Calculated properties

Q: What does r2SCAN meta-GGA give for Hf$_2$Zr$_6$Pd$_3$Ag (P4/mmm, No. 123)?
A: The interband ε2 (3 eV) is 15 and the interband ε2 (5 eV) is 11.

Q: What does r2SCAN meta-GGA give for Mg$_2$Cu$_2$Al (Immm, No. 71)?
A: The resistivity times mean free path along worst axis is 18.0 ×10⁻¹⁶ Ω m².